Relaxed structures from a DFT study of these cases:
- Sc in place of one Ni atom in the top plane of the Ni-terminated δ-Ni2Si(100) surface; axes b < a < c
- Sc in place of one Ni atom 0.7 Å below the Ni-terminated δ-Ni2Si(100) surface; axes b < a < c
- Sc in place of one Ni atom 3.8 Å below the Ni-terminated δ-Ni2Si(100) surface; axes b < a < c
- Sc in place of one Ni atom 4.4 Å below the Ni-terminated δ-Ni2Si(100) surface; axes b < a < c

They can include metastable forms, forms that only their symmetry keeps from distorting, and reference structures, such as a clean host or a free molecule. Many lattices were held, and may come from another functional. Learned potentials proposed many of the starting structures, and made any amorphous part.

A slab (39 Ni, 1 Sc and 20 Si atoms), relaxed in rev-vdW-DF2 with the first 24 atoms held:
60
Lattice="7.9554 0 0 -3.4654 6.5672 0 0 0 25.6" pbc="T T F"
Ni 0.833 1.489 5.5
Ni -0.9 4.773 5.5
Ni 3.056 2.662 6.145
Ni 1.323 5.945 6.145
Si 6.811 0.446 6.372
Si 5.078 3.729 6.372
Si 2.833 0.446 6.732
Si 1.101 3.729 6.732
Ni -0.922 2.662 6.958
Ni -2.655 5.945 6.958
Ni 4.811 1.489 7.603
Ni 3.078 4.773 7.603
Ni 1.412 1.794 8.006
Ni -0.321 5.078 8.006
Ni 7.145 0.622 8.652
Ni 5.412 3.905 8.652
Si 3.39 2.838 8.878
Si 1.657 6.122 8.878
Si -0.588 2.838 9.238
Si -2.321 6.122 9.238
Ni 3.167 0.622 9.464
Ni 1.434 3.905 9.464
Ni 5.39 1.794 10.109
Ni 3.657 5.078 10.109
Ni 0.815 1.479 10.533
Ni -0.918 4.763 10.533
Ni 3.052 2.66 11.133
Ni 1.32 5.943 11.133
Si 6.803 0.442 11.409
Si 5.07 3.724 11.41
Si 2.825 0.441 11.74
Si 1.089 3.723 11.746
Ni -0.92 2.663 12.02
Ni -2.658 5.943 12.029
Ni 4.791 1.478 12.601
Ni 3.05 4.757 12.584
Ni 1.425 1.786 13.021
Ni -0.32 5.093 13.02
Ni 7.149 0.637 13.673
Ni 5.428 3.899 13.676
Si 3.396 2.84 13.94
Si 1.663 6.124 13.941
Si -0.61 2.825 14.314
Si -2.325 6.12 14.325
Ni 3.162 0.618 14.498
Ni 1.409 3.891 14.485
Ni 3.619 5.061 15.001
Ni 5.356 1.773 15.126
Ni 0.912 1.57 15.548
Ni -0.784 4.793 15.547
Ni 3.09 2.612 16.203
Ni 1.307 6.003 16.205
Si 6.847 0.405 16.539
Si 5.065 3.78 16.516
Ni -2.649 5.946 16.685
Si 2.761 0.405 16.804
Ni -0.931 2.659 16.788
Si 1.143 3.751 16.849
Ni 3.107 4.783 17.398
Sc 4.87 1.529 17.955

A slab (39 Ni, 1 Sc and 20 Si atoms), relaxed in rev-vdW-DF2 with the first 24 atoms held:
60
Lattice="7.9554 0 0 -3.4654 6.5672 0 0 0 25.6" pbc="T T F"
Ni 0.833 1.489 5.5
Ni -0.9 4.773 5.5
Ni 3.056 2.662 6.145
Ni 1.323 5.945 6.145
Si 6.811 0.446 6.372
Si 5.078 3.729 6.372
Si 2.833 0.446 6.732
Si 1.101 3.729 6.732
Ni -0.922 2.662 6.958
Ni -2.655 5.945 6.958
Ni 4.811 1.489 7.603
Ni 3.078 4.773 7.603
Ni 1.412 1.794 8.006
Ni -0.321 5.078 8.006
Ni 7.145 0.622 8.652
Ni 5.412 3.905 8.652
Si 3.39 2.838 8.878
Si 1.657 6.122 8.878
Si -0.588 2.838 9.238
Si -2.321 6.122 9.238
Ni 3.167 0.622 9.464
Ni 1.434 3.905 9.464
Ni 5.39 1.794 10.109
Ni 3.657 5.078 10.109
Ni 0.825 1.499 10.532
Ni -0.894 4.761 10.532
Ni 3.058 2.664 11.143
Ni 1.326 5.947 11.142
Si 6.811 0.459 11.388
Si 5.091 3.723 11.375
Si 2.832 0.446 11.75
Si 1.101 3.729 11.751
Ni -0.902 2.672 12.049
Ni -2.648 5.951 11.957
Ni 4.798 1.484 12.583
Ni 3.074 4.774 12.581
Ni 1.413 1.797 13.048
Ni -0.316 5.078 13.05
Ni 7.151 0.649 13.649
Ni 5.435 3.904 13.625
Si 3.411 2.859 13.898
Si 1.681 6.13 13.896
Si -2.324 6.12 14.214
Si -0.597 2.847 14.395
Ni 3.146 0.613 14.481
Ni 1.426 3.898 14.476
Ni 5.353 1.796 15.027
Ni 3.721 5.104 15.036
Ni 0.848 1.334 15.654
Ni -1.049 4.877 15.673
Ni 2.987 2.672 16.112
Ni 1.269 5.867 16.102
Si 6.683 0.424 16.572
Si 4.993 3.652 16.654
Si 2.908 0.488 16.784
Ni -0.923 2.658 16.783
Si 1.067 3.7 16.82
Ni 4.82 1.479 17.42
Ni 3.107 4.809 17.379
Sc -2.664 5.999 17.913

A slab (39 Ni, 1 Sc and 20 Si atoms), relaxed in rev-vdW-DF2 with the first 24 atoms held:
60
Lattice="7.9554 0 0 -3.4654 6.5672 0 0 0 25.6" pbc="T T F"
Ni 0.833 1.489 5.5
Ni -0.9 4.773 5.5
Ni 3.056 2.662 6.145
Ni 1.323 5.945 6.145
Si 6.811 0.446 6.372
Si 5.078 3.729 6.372
Si 2.833 0.446 6.732
Si 1.101 3.729 6.732
Ni -0.922 2.662 6.958
Ni -2.655 5.945 6.958
Ni 4.811 1.489 7.603
Ni 3.078 4.773 7.603
Ni 1.412 1.794 8.006
Ni -0.321 5.078 8.006
Ni 7.145 0.622 8.652
Ni 5.412 3.905 8.652
Si 3.39 2.838 8.878
Si 1.657 6.122 8.878
Si -0.588 2.838 9.238
Si -2.321 6.122 9.238
Ni 3.167 0.622 9.464
Ni 1.434 3.905 9.464
Ni 5.39 1.794 10.109
Ni 3.657 5.078 10.109
Ni 0.807 1.492 10.538
Ni -0.92 4.747 10.522
Ni 3.048 2.66 11.147
Ni 1.313 5.948 11.133
Si 6.806 0.449 11.406
Si 5.082 3.721 11.414
Si 2.81 0.449 11.727
Si 1.087 3.717 11.764
Ni -2.662 5.942 12.013
Ni -0.914 2.655 12.079
Ni 4.789 1.469 12.608
Ni 3.061 4.783 12.564
Ni 1.373 1.726 13.044
Ni -0.359 5.105 12.967
Ni 7.099 0.61 13.695
Ni 5.426 3.872 13.681
Si 3.383 2.827 13.835
Si 1.601 6.113 13.884
Ni 1.369 3.862 14.336
Si -2.372 6.078 14.311
Si -0.671 2.742 14.441
Ni 3.085 0.608 14.574
Ni 3.601 5.049 14.997
Ni 5.234 1.753 15.162
Ni -0.766 4.8 15.401
Ni 0.883 1.425 15.695
Ni 2.926 2.805 16.023
Ni 1.348 5.838 16.097
Si 6.913 0.375 16.434
Ni -1.091 2.72 16.807
Si 0.957 3.707 16.75
Si 3.275 0.782 16.92
Sc -2.231 5.523 17.221
Ni 3.182 4.795 17.391
Si 4.675 2.998 17.461
Ni 5.312 0.896 17.88

A slab (39 Ni, 1 Sc and 20 Si atoms), relaxed in rev-vdW-DF2 with the first 24 atoms held:
60
Lattice="7.9554 0 0 -3.4654 6.5672 0 0 0 25.6" pbc="T T F"
Ni 0.833 1.489 5.5
Ni -0.9 4.773 5.5
Ni 3.056 2.662 6.145
Ni 1.323 5.945 6.145
Si 6.811 0.446 6.372
Si 5.078 3.729 6.372
Si 2.833 0.446 6.732
Si 1.101 3.729 6.732
Ni -0.922 2.662 6.958
Ni -2.655 5.945 6.958
Ni 4.811 1.489 7.603
Ni 3.078 4.773 7.603
Ni 1.412 1.794 8.006
Ni -0.321 5.078 8.006
Ni 7.145 0.622 8.652
Ni 5.412 3.905 8.652
Si 3.39 2.838 8.878
Si 1.657 6.122 8.878
Si -0.588 2.838 9.238
Si -2.321 6.122 9.238
Ni 3.167 0.622 9.464
Ni 1.434 3.905 9.464
Ni 5.39 1.794 10.109
Ni 3.657 5.078 10.109
Ni 0.845 1.496 10.508
Ni -0.881 4.784 10.545
Ni 1.357 5.964 11.142
Ni 3.05 2.659 11.176
Si 6.859 0.471 11.304
Si 5.099 3.741 11.296
Si 2.849 0.419 11.742
Si 1.087 3.758 11.741
Ni -0.93 2.711 12.067
Ni -2.619 5.913 12.068
Ni 4.828 1.512 12.607
Ni 3.106 4.776 12.607
Ni 1.327 1.751 12.955
Ni -0.311 5.083 13.084
Ni 7.166 0.634 13.509
Si 3.144 2.71 13.708
Si 1.725 6.159 13.925
Sc 5.374 3.886 14.026
Si -0.339 2.703 14.434
Si -2.294 6.405 14.435
Ni 3.296 0.628 14.526
Ni 1.513 4.011 14.526
Ni 5.621 1.582 15.134
Ni 3.61 5.391 15.135
Ni -0.682 4.889 15.636
Ni 1.322 1.749 15.692
Ni 3.486 2.891 15.965
Ni 1.422 6 16.3
Ni -0.7 2.682 16.754
Ni -2.514 6.12 16.755
Si 3.027 0.637 16.87
Si 1.366 3.784 16.87
Si 6.857 0.472 17.049
Si 5.347 3.873 17.039
Ni 4.967 1.666 17.509
Ni 3.31 4.805 17.509

A slab (39 Ni, 1 Sc and 20 Si atoms), relaxed in rev-vdW-DF2 with the first 24 atoms held:
60
Lattice="7.9554 0 0 -3.4654 6.5672 0 0 0 25.6" pbc="T T F"
Ni 0.833 1.489 5.5
Ni -0.9 4.773 5.5
Ni 3.056 2.662 6.145
Ni 1.323 5.945 6.145
Si 6.811 0.446 6.372
Si 5.078 3.729 6.372
Si 2.833 0.446 6.732
Si 1.101 3.729 6.732
Ni -0.922 2.662 6.958
Ni -2.655 5.945 6.958
Ni 4.811 1.489 7.603
Ni 3.078 4.773 7.603
Ni 1.412 1.794 8.006
Ni -0.321 5.078 8.006
Ni 7.145 0.622 8.652
Ni 5.412 3.905 8.652
Si 3.39 2.838 8.878
Si 1.657 6.122 8.878
Si -0.588 2.838 9.238
Si -2.321 6.122 9.238
Ni 3.167 0.622 9.464
Ni 1.434 3.905 9.464
Ni 5.39 1.794 10.109
Ni 3.657 5.078 10.109
Ni 0.722 1.431 10.595
Ni -0.965 4.738 10.569
Ni 3.096 2.683 11.118
Ni 1.241 5.902 11.122
Si 6.696 0.385 11.512
Si 5.07 3.724 11.53
Si 2.719 0.516 11.643
Si 1.095 3.595 11.643
Ni -0.957 2.617 12.161
Ni -2.711 5.941 12.16
Ni 4.669 1.347 12.729
Ni 2.88 4.735 12.728
Ni 1.438 1.808 13.126
Sc -0.367 5.053 13.253
Ni 7.172 0.636 13.766
Ni 5.349 3.872 13.801
Si 3.33 2.807 14.12
Si 1.808 6.201 14.308
Si -0.688 2.733 14.59
Si -2.464 6.098 14.589
Ni 3.1 0.584 14.75
Ni 1.365 3.871 14.75
Ni 5.28 1.785 15.24
Ni 3.588 4.993 15.24
Ni 0.91 1.528 15.741
Ni -0.963 4.739 15.859
Ni 3.022 2.644 16.366
Ni 1.174 5.866 16.434
Ni -0.988 2.547 16.965
Ni -2.786 5.954 16.965
Si 2.728 0.444 17.061
Si 1.04 3.643 17.062
Si 4.986 3.68 17.102
Si 6.599 0.332 17.153
Ni 4.706 1.459 17.673
Ni 2.995 4.702 17.673
